Calculated properties

Calculations on a Si-for-Hf substitution adjacent to a Si-for-Hf substitution in ferroelectric orthorhombic hafnium dioxide (charge -1, spin 1/2, about C1 symmetry, nucleus: O with 2 Si at 1.69 to 1.81 Å and 1 Hf at 2.53 Å, 1.69 Å from the atom with the most spin) with r²SCAN on HSE06 geometries (remark: this charge is never the stable one; the electron may be partly the host's own; in a test radical the isotropic part was over 25% off the all-electron value) yield a ¹⁷O Fermi contact term of -84.5 MHz and a ¹⁷O anisotropic hfi parameter (A∥ − a)/2 of -7.81 MHz. Calculations on the etch step (*O)2SiF2 + HF(g) + NH3(g) → (*O)SiF3 + *OH + NH3(g) (HF breaking the Si-O back bond, with NH3 as the proton's relay; once the site has reacted with 1 HF) on α-quartz SiO$_2$(10$\bar{1}$0) with 7.6 vicinal silanols per nm² (simulation box with 1.31 nm² in-plane area) with HSE06-D3(BJ)//r²SCAN+rVV10 with a ωB97M-V cluster correction (remark: not checked against measurements; a better way to the gas may need less) yield a desorption energy of the gas-phase product of 0.51 eV. With r2SCAN meta-GGA, we obtain for an O atom (bonded to 2 In and 1 Ga; 3.74 Å from the defect) at an O vacancy holding one H (charge +1; as H on metal; the missing O was bonded to 2 In and 2 Ga; nearest metals Ga at 1.9 Å, In at 2.3 Å, Ga at 2.4 Å, In at 2.5 Å and Ga at 3.4 Å) in amorphous In-Ga oxide (In:Ga = 3:1) (remark: such values missed their lab check; a learned potential made the glass; the structure isn't a minimum in HSE06; includes a lasting rearrangement of the glass) a ¹⁷O quadrupolar coupling constant C_Q of 5.45 MHz and an electric field gradient asymmetry parameter of 0.16. With r²SCAN+rVV10, we obtain for initially bare 4H-SiC(11-20), after adsorbing 7.5 Br per nm² (1.07 nm² cell) a Bader charge state (average net charge) of newly added Br attached to 1 Si of -0.68 e and a mean Br-Si bond length for added Br bonded to 1 Si of 2.218 Å. Calculations on the reaction Si-O + HCl → Si-Cl + H-O of one molecule with one Si-O bond in amorphous SiOₓ with x = 1.5 (modelled as Si44O66) (at one 1.63 Å bond picked for a low product, with the attacked Si bonded to 4 O, and the leaving O to 2 Si at an angle of 153° to the bond) with rev-vdW-DF2 on r²SCAN+rVV10 geometries (remark: the same calculation in r2SCAN+rVV10 missed its lab check on reaction energies; the glass is a bond-switching model) yield a reaction energy relative to the gas-phase molecule and the pristine glass (negative = exothermic) of -0.16 eV. Calculations on a Ge atom (bonded to 4 I) of gaseous germanium tetraiodide (GeI4) (free gas-phase molecule) with all-electron r²SCAN ΔSCF on r²SCAN+rVV10 geometries yield an E$_B$(Ge 3d5/2) − E$_B$(Ge 3d5/2 of Ge bonded to 4 H in gas-phase GeH$_4$) of 1.16 eV. With r2SCAN meta-GGA, we obtain for dissolved W in Ni2Si (Pnma) (rich limits set by the pure elements or spontaneous vacancies, ignoring other compounds) (remark: not checked against measurements; this route is in doubt) a Q$_{int}$ (equilibrium, Ni-rich, from the most stable site) of 5.00 eV and a Q$_{int}$ (equilibrium, Si-rich, from the most stable site) of 5.59 eV. Calculations on an Al-for-Zr substitution adjacent to a La-for-Hf substitution in HfZrO$_4$ (hafnium zirconate) (#7) (polar orthorhombic phase, Hf and Zr in alternate (001) planes, charge -1, spin 1/2, about C1 symmetry, nucleus: Hf with 7 O at 2.05 to 2.27 Å, 2.11 Å from the atom with the most spin) with r²SCAN on HSE06 geometries (remark: this charge is never the stable one) yield a Voronoi spin population of the atom of -0.015 electrons. With RPBE, we obtain for Hf adatom at a close-packed Al(100) step (remark: the same calculation in r2SCAN+rVV10 missed its lab check on metal adatoms; the adatom is metastable, as it's lower once it enters or rearranges the surface) an adsorption energy at the base of the step, with respect to an isolated atom (negative means binding) of -4.644 eV. With binary-encounter-Bethe (BEB) theory on G0W0 levels//ωB97X-D3(BJ), we obtain for gaseous RuO2F (name: fluorodioxoruthenium) (remark: not checked against measurements) an electron-impact ionization rate constant (Maxwellian EEDF, T$_e$ = 2 eV) of 9e-17 m³/s, an electron-impact ionization rate constant (Maxwellian EEDF, T$_e$ = 3 eV) of 9.4e-16 m³/s, an electron-impact ionization rate constant (Maxwellian EEDF, T$_e$ = 5 eV) of 7.6e-15 m³/s and an electron-impact ionization rate constant (Maxwellian EEDF, T$_e$ = 10 eV) of 4.7e-14 m³/s. With transition-state theory with Eckart tunneling on PBE0-D3(BJ)//ωB97X-D3(BJ), we obtain for the oxidative addition reaction Ir(CH$_2$CHCH$_2$)(CO)$_3$ + HI → IrH(CH$_2$CHCH$_2$)I(CO)$_3$ in the gas phase (remark: the same calculation in ωB97M-V missed its lab check on rates; part of the path wasn't followed, so the barrier may be higher; may be far slower at low pressure) a base-10 logarithm of the limiting high-pressure rate constant k$_∞$ in cm³ molecule⁻¹ s⁻¹ at 100 °C of -18.1, a base-10 logarithm of the limiting high-pressure rate constant k$_∞$ in cm³ molecule⁻¹ s⁻¹ at 200 °C of -17.0, a base-10 logarithm of the limiting high-pressure rate constant k$_∞$ in cm³ molecule⁻¹ s⁻¹ at 300 °C of -16.3 and a base-10 logarithm of the limiting high-pressure rate constant k$_∞$ in cm³ molecule⁻¹ s⁻¹ at 400 °C of -15.8. With HSE06 hybrid DFT, we obtain for a Zr-for-Sc substitution adjacent to a missing O atom in cubic scandium(III) oxide (global-minimum configuration found for each charge state) (remark: not checked against measurements) a change in defect formation energy at -1.5% volumetric strain under hydrostatic deformation, charge state +1, Fermi level at the VBM of 24 meV, a change in defect formation energy at +1.5% volumetric strain under hydrostatic deformation, charge state +1, Fermi level at the VBM of -28 meV, a formation energy shift for q = +1 at E$_F$ = E$_V$ under -2% in-plane biaxial strain on (001), energetically preferred orientation of 67 meV, a formation energy shift for q = +1 at E$_F$ = E$_V$ under +2% in-plane biaxial strain on (001), energetically preferred orientation of 13 meV, a change in defect formation energy at -1% strain under uniaxial stress along [110] for charge state +1, most favorable orientation, Fermi level at the VBM of 10 meV and a change in defect formation energy at +1% strain under uniaxial stress along [110] for charge state +1, most favorable orientation, Fermi level at the VBM of 2 meV. With rev-vdW-DF2, we obtain for the reaction Ni(iPr-dad)2* → Ni(CH3CH(CH3)NCHCHNC(CH3)CH3)(iPr-dad)* + H* on Ni/Si-terminated NiSi(111) precovered with 7.8 Ni per nm² (1.54 nm² cell, iPr-dad: 1,4-diisopropyl-1,4-diazabutadiene) (remark: this method missed its lab check on clean surfaces' barriers; the barrier may be too high, as the path starts above the reactants' lowest state; it binds differently on the clean surface) a TS energy shift, covered minus clean surface, gas-referenced of -0.49 eV. Calculations on a surface N atom (bonded to 3 Ti, and to Si of the adsorbate; 0.1 Å above the adsorbate-free surface's top heavy atom) beside the adsorbed product of the step N-H* + SiH(NMe2)3 → N-SiH(NMe2)2* + HNMe2 on TiN(111) slab capped by a complete layer of NH in place of the next N plane (adsorbed at an areal density of 1.08/nm²) with r²SCAN on r²SCAN+rVV10 geometries (remark: an idealized termination; the product may have lower forms) yield a ground-state q$_{Bader}$(N) of -1.88 e and a final-state Bader charge of N, including the core-hole charge of -1.54 e. With DD-PBE0, we obtain for oxygen interstitial (O_i) in amorphous Ga-Zn oxide with Ga:Zn = 1:1 (site that relaxes to a peroxide ion in charge state 0, with one O bonded to two Ga at 1.92 and 1.93 Å and the second O to two Zn at 2.04 and 2.13 Å) (remark: a learned potential made the glass; not checked against measurements, and a related check on crystals missed; a single hole may be bound too weakly; one site in one model; may include the glass's own relaxation; includes a lasting rearrangement of the glass; a lower form of another sort isn't counted) an effective Hubbard correlation energy U of the defect of -1.20 eV. With DD-RSH-CAM, we obtain for a B-for-Mo substitution in 2H-molybdenum(IV) selenide (remark: this method missed its lab check) a minimum stable charge state of -2 e.